Computed values

zinc-doped BeO, hexagonal BN-like polymorph with planarity enforced, 25% cation-site doping, stress-free, Be₃₆Zn₁₂O₄₈ SQS supercell, one configuration by DFT-LDA (remark: the same calculation in HSE06 missed its lab check) → calculated band gap (counting any defect levels) 3.70 eV
layered hexagonal GaN alloyed with Li and Si (8.33% and 16.7% of the cation sublattice, respectively), flat layers imposed, stress-free, Ga₃₆Si₈Li₄N₄₈ SQS supercell, one configuration by HSE06 on r²SCAN+rVV10 geometries (remark: this method missed its lab check) → calculated band gap (counting any defect levels) 2.26 eV
polar orthorhombic (Pca21) HfO2 with Ca on 6.25% of the cation sites and compensating vacancies on 3.12% of the O sites, (001) film at 0% biaxial strain, one quasi-random Hf30Ca2O62 cell, lowest unconstrained path found for polarization reversal in 32 formula units by HSE06 on r²SCAN+rVV10 geometries → calculated band gap (at the transition state) 5.22 eV
TiO₂ (anatase, 16 f.u. cell, 1 C in place of Ti), unstressed P1 phase by r²SCAN+rVV10 (remark: not checked against measurements) → calculated band gap 2.55 eV
rock salt Al0.67Sc0.33N with Mg on 8.33% of the cation sites and Si on 8.33% of the cation sites, stress-free, one quasi-random Al24Sc16Si4Mg4N48 cell by r²SCAN+rVV10 (remark: the same calculation in HSE06 missed its lab check) → calculated band gap (counting any defect levels) 1.67 eV
scandium-doped HfO₂ in the polar Pca2_1 phase, Sc on 6.25% of cation sites with compensating V_O on 1.56% of O sites, coherent with the (001) plane of the polar phase at +1% biaxial strain, in its own most stable orientation, one SQS supercell (Hf₃₀Sc₂O₆₃) by HSE06 on r²SCAN+rVV10 geometries (remark: not checked against measurements) → calculated band gap (counting any defect levels) 5.09 eV
anatase-type TiO₂ with 4 substitutional Sb and 1 vacancy, all on the Ti sublattice, per 12-formula-unit cell, lowest in energy of the arrangements tried, cell shape and volume relaxed, space group P1 by DFT-LDA (remark: not checked against measurements) → calculated band gap 2.74 eV
Sr₅Sn₄O₁₃ (Cmc2₁, no. 36) by DD-PBE0 on r²SCAN+rVV10 geometries → calculated band gap 4.43 eV